Simulation summary

r²SCAN+rVV10 run on MnHfF6 [Fm-3m], point defect V_Hf^{0}, simulation box of 32 atoms finished: net spin moment of the cell = 16 μB, largest spin moment on one atom = 4.205 μB
vdW-DF-cx run on Ta2NbWC3 [R3m], (11-20) face, film 4.6 angstroms in thickness (remark: doubtful: it includes the strain energy of another functional's geometry) finished: surface energy = 3.63 J/m²
DFT (r2SCAN) run on SrLaCoH6 [F-43m], point defect V_La^{0}, pure-element reservoirs, 36-atom supercell (remark: doubtful) finished: defect formation energy = 2.54 eV
hybrid DFT (HSE06) run on ordered Ga0.125Al0.875N [Amm2], point defect Ga_Al^{0} (site 5 of 5), pure-element reservoirs, 64-atom supercell (remark: doubtful: it includes the strain energy of another functional's geometry) finished: defect formation energy = 2.41 eV
DFT (r2SCAN) run on Ca2Cu3 [P-3m1], (11-20) face, film 8.2 angstroms in thickness finished: surface energy = 0.91 J/m²
DFT (r2SCAN) run on Mg4Cd4Zn8AsTe15 [Cm] finished: lattice constant a = 27.06 Å, lattice constant b = 8.819 Å, lattice constant c = 8.776 Å
DFT (PBEsol) run on MgZr2N3 [Pnma], (001) surface, 4.8 Å film finished: density of states within about 0.2 eV of the Fermi level = 0.329 states/eV per atom
hybrid DFT (HSE06) run on Ag12InAu3 [Fmm2] (remark: doubtful: it includes the strain energy of another functional's geometry) finished: energy of formation = -0.05 eV per atom
PET-MAD-S 1.6 (machine-learned potential) run on Zr3Ti3GeSi2 [P31m], point defect V_Zr^{0}, pure-element reservoirs, 27-atom supercell finished: defect formation energy = 4.10 eV
hybrid DFT (HSE06) run on Nb6RuIn [Pm-3], point defect Cu_Ru, 1 out of 4 finished: substitution energy = 2.07 eV
DFT (r2SCAN) run on Pd7Au3 [C2/m], (110) surface, 7.6 Å film finished: density of states within about 0.2 eV of the Fermi level = 1.400 states/eV per atom
DFT (r2SCAN) run on ScTi4Rh5 [P4/mmm] finished: density of states within about 0.4 eV of the Fermi level = 1.015 states/eV per atom
hybrid DFT (HSE06) run on WPt14Pd [P4/mmm], point defect V_Pt^{0} (site 5 of 5), pure-element reservoirs, 32-atom supercell (remark: doubtful: it includes the strain energy of another functional's geometry) finished: defect formation energy = 1.28 eV
DFT (r2SCAN) run on HfZr2Co9 [R-3m] finished: lattice constant a = 4.725 Å, lattice constant c = 23.50 Å, density = 9.772 g/cm³, mean distance to the nearest neighbour = 2.445 Å, mean distance from Co to its 6 nearest neighbours = 2.363 Å
GAM run on Hf5RhSb2 [I4/mcm], (101) face, film 12.2 angstroms in thickness finished: density of states within about 0.2 eV of the Fermi level = 1.038 states/eV per atom
CHGNet 0.3.0 (machine-learned potential) run on CeTiGe [P4/nmm], (100) face, film 4.0 angstroms in thickness finished: surface energy = 1.10 J/m²
HISS run on BaPdO3 [C2/m], (100) face, film 14.6 angstroms in thickness finished: ionization potential = 5.68 eV
SG4 run on Ba2Cu2O3 [C2/m], (100) surface, 6.5 Å film finished: surface energy = 0.48 J/m²
DFT (r2SCAN) run on TaNiGa [P-6m2], (11-20) face, film 4.1 angstroms in thickness finished: surface energy = 2.01 J/m²
AM05 run on Li2InGaSe4 [I-4], neutral Ga-on-Li antisite (site 1 of 2), 40-atom cell, from the pure elements (remark: doubtful: it includes the strain energy of another functional's geometry) finished: defect formation energy = 2.74 eV
hybrid DFT (HSE06) run on LiCaGaN2 [P21/c], (010) face, film 13.8 angstroms in thickness finished: calculated band gap = 2.78 eV
PET-OMat-S (machine-learned potential) run on WPtCu [P4/nmm] finished: bulk modulus = 216 GPa
r²SCAN+rVV10 run on AcZn2VN4 [I-42m], neutral V-on-Ac antisite, 32-atom cell, from the pure elements finished: defect formation energy = 3.27 eV
r²SCAN+SOC run on Sc3In5 [Cmmm], point defect Sc_In^{0} (site 3 of 3), 32-atom supercell, Sc-rich conditions finished: defect formation energy = -0.37 eV
DFT (r2SCAN) run on BaSrTiSnO6 [F-43m] finished: highest zone-centre vibration of the computed cell = 794.2 cm⁻¹
DFT (r2SCAN) run on VNiGa [P63/mmc] finished: volume = 12.5 Å³ per atom
r²SCAN+D3(BJ)-ATM run on In2Ga3Al2P7 [R3m], Ge substituting for Al (site 1 of 2), 16.7% Ge (remark: doubtful) finished: net spin moment of the cell = 0.247 μB, largest spin moment on one atom = 0.039 μB
DFT (r2SCAN) run on KYSiS4 [P21] finished: calculated band gap = 3.24 eV
DFT (PBEsol) run on Fe3Pt2Ni [C2/m] finished: density of states within about 0.2 eV of the Fermi level = 0.683 states/eV per atom, spin polarisation near the Fermi level = -47.92 %, largest spin moment on one atom = 2.831 μB
PET-OMAD-S (machine-learned potential) run on HfZrN [P2/m] finished: shear modulus (Hill average) = 80.55 GPa, Young's modulus (Hill average) = 206.4 GPa, energy of mixing from Hf2N and Zr2N in the P-3m1 structure = -0.515 meV/atom, Poisson's ratio (Hill average) = 0.281, longitudinal speed of sound in a polycrystal = 5.107 km/s, transverse speed of sound in a polycrystal = 2.819 km/s
DFT (r2SCAN) run on TaW7 [P4/mmm], point defect Nb_Ta, 1 out of 4 finished: lattice constant a = 4.500 Å, lattice constant c = 6.366 Å, mean distance from the doped site to its 8 nearest neighbours = 2.762 Å, change in volume per atom = 0.012 %
DFT (r2SCAN) run on In3AsS2 [Immm], (001) face, film 11.9 angstroms in thickness finished: surface energy = 0.51 J/m²